First-principles data

| Crystal | Space group | System | Method | Remark | Result | lab value |
|---|---|---|---|---|---|---|
| trigonal CaPbMgTe$_3$ | #156 | - | r2SCAN+rVV10 | - | D$_{calc}$ 5.88 g/cc; E$_{hull}$ (compound itself excluded from the hull) 40 meV atom⁻¹; cohesion energy 3.53 eV/atom | - |
| (010)-oriented orthorhombic Rb$_3$CuSi$_4$ surface | #59 | - | r²SCAN | - | VBM depth below vacuum 1.03 eV | - |
| K2Ni(CN)4 | P21/c | - | r²SCAN | - | modulus of rigidity (G) 5 GPa; elastic modulus 13 GPa | - |
| BaHfGe3O9 | P-6c2 | interstitial H | the study of a defect in DD-RSH-CAM (with r2SCAN's lattice and size correction) | - | donor level below the CBM (DD-RSH-CAM) 2.00 eV; DD-RSH-CAM acceptor ionisation energy of the defect, measured from the valence band edge 6.01 eV; deepest defect level from the nearest band edge (DD-RSH-CAM) 2.00 eV; formation energy of interstitial H⁺ with the Fermi level at the valence band maximum (DD-RSH-CAM, H$_2$ gas reference) -4.06 eV | - |
| monoclinic SrGd$_7$Sc$_8$HO$_{15}$ | #8 | - | HSE06 | - | calculated E$_{gap}$ 0.81 eV | - |
| rhombohedral CeIn$_7$(BO$_3$)$_8$ | #148 | - | HSE06 | - | calculated E$_g$ (with SOC) 2.43 eV | - |
| hexagonal BaO | #194 | - | r²SCAN | - | formation energy from the elements -2.69 eV/atom | BaO (Fm-3m): formation enthalpy -553.5 kJ/mol |
| trigonal SrNi$_2$ | #164 | - | r2SCAN+rVV10 | the magnetic order is undecided | maximum magnetic moment on an individual atom 0.43 μB; net magnetization 0.09 T; unsigned degree of spin polarisation at E$_F$ 33 %; energy change from FM to the most stable non-FM ordering 0.0 meV per magnetic atom | - |